monoclinic Na2MnSnO4 (P2/m) (spin polarization neglected) was studied in r2SCAN-L, where its density of electronic states g(E) within roughly 0.4 eV on either side of the Fermi level equals 0.707 states/eV per atom.
Within AM05, triclinic As9Se4S2 (P-1) is found to have a density of electronic states g(E) within roughly 0.4 eV on either side of the Fermi level of 0.323 states/eV per atom.
Within hybrid DFT (HSE06), tetragonal RhIn3 (P42/mnm) is found to have a density of electronic states g(E) within roughly 0.4 eV on either side of the Fermi level of 0.213 states/eV per atom.
monoclinic Sn2Cu5S7 (C2) (+2.4% biaxial strain parallel to (100), zero out-of-plane strain) was studied in DFT (r2SCAN), where its density of electronic states g(E) within roughly 0.4 eV on either side of the Fermi level equals 0.418 states/eV per atom, its strain energy equals 10.76 meV atom⁻¹ and its average of the two in-plane principal stresses (tension taken as positive) equals 3.699 GPa.
Within PBEsol+SOC, tetragonal Mg2Pt9Ir (P4/mmm) is found to have a density of electronic states g(E) within roughly 0.4 eV on either side of the Fermi level of 0.933 states/eV per atom and a maximum on-site orbital magnetic moment (absolute value) of 0.029 μ_B.
trigonal Ta2MoSi2C5 (P3m1) was studied in hybrid DFT (HSE06), where its density of electronic states g(E) within roughly 0.4 eV on either side of the Fermi level equals 0.284 states/eV per atom.
Within DFT (PBEsol), monoclinic PtRuNiSi3 (Pm) is found to have a density of electronic states g(E) within roughly 0.4 eV on either side of the Fermi level of 0.300 states/eV per atom.
orthorhombic LaMnRuP2 (F222) was studied in vdW-DF2, where its density of electronic states g(E) within roughly 0.4 eV on either side of the Fermi level equals 0.598 states/eV per atom.
Within rev-vdW-DF2, Hf4ZrS8Te2 (C2/m) (at 1.5 GPa) is found to have a density of electronic states g(E) within roughly 0.4 eV on either side of the Fermi level of 0.205 states/eV per atom.
rhombohedral Sr8InN4 (R-3m) was studied in DFT (PBEsol), where its density of electronic states g(E) within roughly 0.4 eV on either side of the Fermi level equals 0.433 states/eV per atom.
Within DFT (PBEsol), Zn3GaFeO6 (R3m) is found to have a density of electronic states g(E) within roughly 0.4 eV on either side of the Fermi level of 0.214 states/eV per atom, a spin polarization around the Fermi energy of -66.45 % and a highest spin moment of any atom of 2.082 μ_B.
Within WC, cubic Bi2Ir2O7 (Fd-3m) is found to have a density of electronic states g(E) within roughly 0.4 eV on either side of the Fermi level of 0.338 states/eV per atom.
orthorhombic Sr3LiPd3 (Cmcm) (under +1.8% shear between [010] and [100]) was studied in hybrid DFT (HSE06), where its density of electronic states g(E) within roughly 0.4 eV on either side of the Fermi level equals 0.351 states/eV per atom, its strain energy equals 0.564 meV atom⁻¹ and its shear stress τ equals 0.388 GPa.
tetragonal Ta2PtSiGe (I4/m) was studied in HSEsol, where its density of electronic states g(E) within roughly 0.4 eV on either side of the Fermi level equals 0.388 states/eV per atom.
trigonal SnPt4S4Se6 (P3m1) was studied in rev-vdW-DF2, where its density of electronic states g(E) within roughly 0.4 eV on either side of the Fermi level equals 0.222 states/eV per atom.
triclinic Cr2VNb2N5 (P1) (ordered P1 structure) was studied in GAM, where its density of electronic states g(E) within roughly 0.4 eV on either side of the Fermi level equals 0.534 states/eV per atom, its spin polarization around the Fermi energy equals 38.12 % and its highest spin moment of any atom equals 2.914 μ_B.
Within hybrid DFT (HSE06), tetragonal Fe4Pt6CoNi (P4/mmm) (at 4 gigapascals) is found to have a density of electronic states g(E) within roughly 0.4 eV on either side of the Fermi level of 0.406 states/eV per atom, a spin polarization around the Fermi energy of -46.38 % and a highest spin moment of any atom of 3.441 μ_B.
Within DFT (PBEsol), hexagonal Pt3In2 (P63/mmc) (under +5.4% shear between [0001] and [11-20]) is found to have a density of electronic states g(E) within roughly 0.4 eV on either side of the Fermi level of 0.221 states/eV per atom, a strain energy of 7.470 meV atom⁻¹ and a shear stress τ of 2.366 GPa.
monoclinic Sn3Si3C4Ge2 (Cm) (ε_biax = +1.6% in the (001) plane) was studied in DFT (LDA), where its density of electronic states g(E) within roughly 0.4 eV on either side of the Fermi level equals 0.118 states/eV per atom.
orthorhombic ZrMoSi (Pnma) (ε_biax = +0.75% in the (001) plane) was studied in vdW-DF3-opt1, where its density of electronic states g(E) within roughly 0.4 eV on either side of the Fermi level equals 0.488 states/eV per atom.
Within MS-PBEl, FePbGe (P42/mcm) is found to have a density of electronic states g(E) within roughly 0.4 eV on either side of the Fermi level of 0.552 states/eV per atom, a spin polarization around the Fermi energy of -22.31 % and a highest spin moment of any atom of 2.582 μ_B.
orthorhombic SrAuIn (Pnma) was studied in DFT (PBEsol), where its density of electronic states g(E) within roughly 0.4 eV on either side of the Fermi level equals 0.498 states/eV per atom.
Within DFT (PBEsol), La4Pd3Rh (P-1) (P1 order with 25% unlike pairs) is found to have a density of electronic states g(E) within roughly 0.4 eV on either side of the Fermi level of 0.690 states/eV per atom and a ΔE vs. Cm order of -4.485 meV atom⁻¹.
orthorhombic Ta6WMo5 (Immm) was studied in DFT (r2SCAN), where its density of electronic states g(E) within roughly 0.4 eV on either side of the Fermi level equals 0.747 states/eV per atom, its G_Hill equals 74.59 GPa, its modulus of elasticity (Hill average) equals 203.0 GPa, its Poisson's ratio (Hill) equals 0.361, its polycrystalline longitudinal sound velocity equals 4.858 km s⁻¹ and its S-wave velocity of the polycrystalline material equals 2.266 km s⁻¹.